First-principles data

crystal  space group  system  observed  functional  remark  result
MgO  Fm-3m  -  band gap = 7.7 eV (approximate)  WC  -  calculated band gap 4.78 eV
Al1 Ga5 N4 P2  P3m1, #156  -  -  DFT (LDA)  -  density of electronic states g(E) within roughly 0.4 eV on either side of the Fermi level 0.066 states/eV per atom
Cu3 P1 S1 Se3  Cm, #8  -  -  DFT-r2SCAN  -  average electron effective mass 0.37 m_0
Ga2 In1 P3  Cmc21, #36  (100)-plane biaxial strain: +2.4%, cell clamped out of plane  -  DFT-PBEsol  -  lowest zone-centre optic mode frequency (negative when imaginary) 54.38 cm⁻¹
I6 In1 K3 Tl2  Cm, #8  -  -  DFT-r2SCAN  -  formation enthalpy -1.28 eV per atom
Bi3 Ga1 Mn2  P-4m2, #115  -  -  PET-OMat-S (machine-learned potential)  -  lowest zone-centre optic mode frequency (negative when imaginary) 15.44 cm⁻¹
S6 Se2 Sn3 Zr1  C2/m, #12  -  -  DFT-r2SCAN  -  mean atomic volume 24.7 Å³ per atom
H6 Ru1 Sr1 Zn1  R3m, #160  -  -  PBEsol+DMFT  -  largest long-lived d-shell local moment in the paramagnetic state 0.051 μ_B; largest instantaneous d-shell magnetic moment 1.229 μ_B
N5 Nb3 Ta1 V1  P3m1, #156  -  -  WC  -  density of electronic states g(E) within roughly 0.2 eV on either side of the Fermi level 0.124 states/eV per atom
Ag8 F6 Se1  R-3, #148  -  -  MS1  -  calculated band gap 0.00 eV
H6 Li1 Ru1 Tl1  P312, #149  -  -  PET-OMat-S (machine-learned potential)  -  lowest zone-centre optic mode frequency (negative when imaginary) 74.18 cm⁻¹
BeCd4SeTe4  Imm2  -  -  DFT-r2SCAN  -  reciprocal of the direction-averaged inverse hole effective mass 0.244 m_0
MgAl2Te4  R-3m  -  -  PBEsol+D3  -  lowest zone-centre optic mode frequency (negative when imaginary) 23.76 cm⁻¹
As1 Ga1 In2 Sb2  P3m1, #156  (0001) plane strained biaxially by +1.5%  -  DFT-PBEsol  -  lowest zone-centre optic mode frequency (negative when imaginary) 24.30 cm⁻¹
B1 In4 P5  I-4m2, #119  -  -  PET-MAD-S 1.6 (machine-learned potential)  -  GH 37.00 GPa; isotropic Young's modulus in the Voigt–Reuss–Hill (VRH) scheme 95.61 GPa; elastic stiffness constant C11 125.2 GPa; elastic stiffness constant C12 38.60 GPa; elastic stiffness constant C13 58.57 GPa; elastic stiffness constant C33 130.9 GPa
La2RuCuZn4  Amm2  -  -  DFT-r2SCAN  -  calculated band gap 0.00 eV
Au8 Nb1 Pt2 Ta1  C2/m, #12  -  -  DFT-HSE06  -  calculated band gap 0.00 eV
Bi2 O8 Sb4 Se1  P-1, #2  -  -  DFT-PBEsol  without LO-TO splitting  top zone-centre optical mode 663 cm⁻¹
Mg1 P2  Pna21, #33  -  -  DFT-r2SCAN  -  formation enthalpy -0.48 eV per atom
L21 MnRh2Al  -  -  -  DFT-HSE06  -  lowest zone-centre optic mode frequency (negative when imaginary) 200.6 cm⁻¹
Mg1 Mn1 Pt2  Pmmm, #47  under 4.5 GPa  -  TASK  -  density of electronic states g(E) within roughly 0.4 eV on either side of the Fermi level 0.245 states/eV per atom; largest atomic spin magnetic moment 4.255 μ_B
sudovikovite (PtSe2)  -  +1.5% strain applied along the [11-20] axis  -  HSE06+D3(BJ)  doubtful: it relaxed to a cell whose proportions differ from the given one's by over 8%  density of electronic states g(E) within roughly 0.2 eV on either side of the Fermi level 0.179 states/eV per atom; mean magnitude of the group velocity on the Fermi surface 3.972 10⁵ m/s; energy relative to the unstrained structure 2.106 meV per atom; σ (uniaxial, tension positive) 2.352 GPa
Cd1 Cu4 O6 Sr1  Pmm2, #25  (001) plane strained biaxially by +2.4%  -  PBEsol+DMFT  -  largest long-lived d-shell local moment in the paramagnetic state 0.824 μ_B; largest instantaneous d-shell magnetic moment 0.933 μ_B
kesterite-type Cu2ZnGeTe4  -  (110) plane strained biaxially by +1%  -  DFT-r2SCAN  -  lowest zone-centre optic mode frequency (negative when imaginary) 57.28 cm⁻¹